First-principles data

When intermetallic HfPd2Au4 (C2/m, No. 12) is calculated with r2SCAN, the elastic constant C46 is -0.1 GPa.
We ran r2SCAN on Nd2Zn5Pb (Cmcm) and found that its elastic constant C11 is 145 GPa, its elastic constant C12 is 34.5 GPa, its elastic constant C13 is 49.0 GPa, its elastic constant C22 is 146 GPa, its elastic constant C23 is 31.0 GPa and its elastic constant C33 is 149 GPa.
We ran r2SCAN on Ti3InO (titanium indium oxide) (Cmcm, No. 63) and found that its elastic constant C44 is 40.7 GPa, its elastic constant C55 is 77.0 GPa and its elastic constant C66 is 85.4 GPa.
We ran r2SCAN on intermetallic YFe4Al (F-43m, No. 216) and found that its elastic constant C11 is 118 GPa, its elastic constant C12 is 62.7 GPa and its elastic constant C44 is 61.7 GPa.
We ran r²SCAN+rVV10 on C8H8O4Zn (P-1, No. 2) and found that its elastic constant C24 is -1.6 GPa, its elastic constant C25 is -0.3 GPa, its elastic constant C26 is 6.4 GPa, its elastic constant C34 is 0.3 GPa, its elastic constant C35 is -2.8 GPa and its elastic constant C36 is -0.2 GPa.
We ran r2SCAN on KClF6 (R-3, No. 148) and found that its elastic constant C15 is -0.6 GPa.
We ran r2SCAN on YCrS3 (yttrium chromium sulfide) (Pnma, No. 62) and found that its elastic constant C44 is 60.9 GPa, its elastic constant C55 is 54.0 GPa and its elastic constant C66 is 74.1 GPa.
When SrIr3Ga2 (P6/mmm) is calculated with r2SCAN, the elastic constant C11 is 259 GPa, the elastic constant C12 is 91.8 GPa, the elastic constant C13 is 124 GPa, the elastic constant C33 is 306 GPa and the elastic constant C44 is 85.0 GPa.
We ran r2SCAN on intermetallic Fe3Ni (P2/m, No. 10) and found that its elastic constant C44 is 95.5 GPa, its elastic constant C55 is 69.8 GPa, its elastic constant C66 is 66.3 GPa, its elastic constant C15 is 0.2 GPa, its elastic constant C25 is -23.4 GPa and its elastic constant C35 is 30.2 GPa.
When Cu2Cr3HfS8 (Pmna) is calculated with r2SCAN, the elastic constant C11 is 151 GPa, the elastic constant C12 is 61.8 GPa, the elastic constant C13 is 70.0 GPa, the elastic constant C22 is 147 GPa, the elastic constant C23 is 67.3 GPa and the elastic constant C33 is 140 GPa.
When marcasite LiO2 (Pnnm) is calculated with r2SCAN, the elastic constant C11 is 134 GPa, the elastic constant C12 is 46.0 GPa, the elastic constant C13 is 25.9 GPa, the elastic constant C22 is 146 GPa, the elastic constant C23 is 18.2 GPa and the elastic constant C33 is 67.5 GPa.
We ran r²SCAN+rVV10 on Sr2CaSe3 (Immm) and found that its elastic constant C11 is 89.9 GPa, its elastic constant C12 is 16.1 GPa, its elastic constant C13 is 40.2 GPa, its elastic constant C22 is 113 GPa, its elastic constant C23 is 16.1 GPa and its elastic constant C33 is 90.4 GPa.